crystal; system; method; remark; result
gas-phase dissociative ionization e⁻ + EtCOOH → CH3CH2CO2⁺ (rearranged) + H + 2 e⁻; parent molecule: propionic acid; r2SCAN-D4//ωB97X-D3(BJ); -; thermodynamic threshold energy at 0 K 11.70 eV
CH3NC(CH3)(O)NCH3 on the (0001) surface of cobalt; -; optB88-vdW//rev-vdW-DF2; the same calculation in rev-vdW-DF2 missed its lab check; formation energy (gas-phase reference states: CH4, NH3, H2O, H2) 3.96 eV
RuAl(110) (clean surface); "surface Al atom (bonded to 6 Ru and 4 Al, and to Hf of the adsorbate; 0.1 Å above the adsorbate-free surface's top heavy atom) beside intact adsorbed HfCp(NMe2)3, at a coverage of 1.00/nm²"; r2SCAN ΔSCF on r2SCAN+rVV10 geometries; "its lab check passed, but had no case like this; partly dissociated, with a bond stretched by over 18%; its calibration, in a metal, may not carry over; at best metastable, as a reacted form is lower"; Al 2p3/2 core-level binding energy relative to EF (calibrated against one experimental peak) 72.07 eV
the reaction Ru(EtCp)* + O* → Ru(cyclo[C(CHCH3)CHCHCHCH])* + OH* on Ru(10-11); -; RPBE//rev-vdW-DF2; the barrier may be too low, as DFT didn't follow the whole path; activation barrier with respect to the separately adsorbed reactants 1.43 eV